bilayer of SnSSe (S-Sn-Se from the bottom) on GaSe with its upper layer shifted 5/12 of the cell's long diagonal from AbbA AbC stacking, letters read from the bottom, capitals for anions, all layers strained to one lattice, AbbA BcA stacking at 1/3 by r2SCAN+rVV10 (remark: not checked against measurements) -> stacking energy relative to AbbA BcA 9.89 meV per unit cell, perpendicular distance between facing atomic planes of neighbouring layers 3.217 Å, potential step (top vacuum minus bottom vacuum) 213.6 mV